Simulation summary

DFT (PBEsol) gives a sheet of ordered W0.5Mo0.5O3 (both in-plane lattice constants changed by +0.8%) a vertical height h between the lowest and highest atoms of 6.233 angstrom.
PBE0 gives orthorhombic Hf3SnO8 (space group Amm2) a calculated minimum vertical band gap of 5.426 eV.
DFT (PBEsol) predicts that trigonal GaAlAsSb (space group P3m1) ((0001) in-plane biaxial strain of -2%) (remark: without LO-TO splitting) has a highest Γ-point phonon frequency of 342 cm-1.
DFT (PBEsol) gives trigonal CdGeCO (space group P3m1) an atomic volume of 15 Å³/atom.
DFT-LDA gives trigonal NbWS3Te (space group P3m1) (remark: doubtful: it includes the strain energy of another functional's geometry) a heat of formation of -0.9 eV/atom.
revPBE predicts that orthorhombic ordered PbS0.5Se0.5 (space group Pmm2) has a lowest ω_opt(Γ) (< 0 if imaginary) of -32.55 cm-1.
r2SCAN meta-GGA gives orthorhombic ordered Hf0.5Zr0.5S2 (space group Pmmn) a calculated band-gap energy of 1.2 eV.
As measured, unstrained SiO2 (phase not stated) has a band gap of 9.0 eV (300 K). SCAN predicts that β-quartz SiO2 ((10-10) biaxial strain, ε∥ = +2%, ε⊥ = 0) has a calculated band-gap energy of 6.0 eV.
DFT (PBE) gives monoclinic Ga5AlN3Sb3 (space group Pm) a heat of formation of -0.1 eV/atom.
DFT (PBE) predicts that monoclinic ordered Cs0.2K0.8 (space group C2/m) has a lowest ω_opt(Γ) (< 0 if imaginary) of 19.56 cm-1.
DFT (PBEsol) predicts that hexagonal AgLi2CuS2 (space group P-6m2) has an atomic volume of 16 Å³/atom.
DFT-LDA predicts that cubic perovskite SrTiO3 (Pmmm initial structure) (remark: doubtful: it includes the strain energy of another functional's geometry) has a total-energy difference E − E_Pm-3m of 0.04 meV atom⁻¹.
GFN1-xTB (tight binding) gives PtCoNi2Si4 (space group Pm) (+1.6% uniaxial strain along [010]) (remark: doubtful: it relaxed to a cell whose proportions differ from the given one's by over 8%) a strain energy per atom of 1.016 meV atom⁻¹ and a σ_uniaxial (tensile > 0) of 1.276 GPa.
DFT (PBEsol) gives a sheet of TaNbS2Se2 (-2% uniaxial strain along a shortest lattice vector) an in-plane transverse strain of 0.381 %.
r2SCAN meta-GGA predicts that rhombohedral FeNiTi2O6 (space group R3) has a magnetic moment of 0.0 μB per atom.
DFT (PBEsol) gives hexagonal LiMgSn (space group P63/mmc) an atomic volume of 22 Å³/atom.